{"compound": "potassium tetrabromogallate", "space_group": "R3c", "method": "r2SCAN+rVV10", "electron mass m* in the basal (ab) plane [m_0]": 0.60, "effective mass of electrons along the crystallographic c axis [m_0]": 0.66}
{"compound": "Rb2PtC2 (rubidium platinum carbide)", "space_group": "P-3m1", "method": "r2SCAN", "electron mass m* in the basal (ab) plane [m_0]": 0.94, "effective mass of electrons along the crystallographic c axis [m_0]": 0.14}